{"formula": "MnRh2Sb", "sg": "I4/mmm", "xc": "MACE-MPA-0 (machine-learned potential)", "E_form [eV atom⁻¹]": -0.37}
{"formula": "TiSe (titanium monoselenide)", "sg": "Pnma", "experiment": "TiSe (phase not stated): formation enthalpy -222 kJ/mol, or -1.15 eV/atom (298.15 K, provisional value, uncertainty 42 kJ/mol, phase homogeneity range uncertain, calorimetry)", "xc": "r2SCAN+SOC", "remark": "doubtful: it includes the strain energy of another functional's geometry", "E_form [eV atom⁻¹]": -1.27}
{"formula": "BaAu2BiSb", "sg": "P4/nmm", "xc": "LDA", "E_form [eV atom⁻¹]": -0.57}
{"formula": "ordered NbSe0.25S1.75", "sg": "P3m1", "xc": "r2SCAN+rVV10", "E_form [eV atom⁻¹]": -1.22}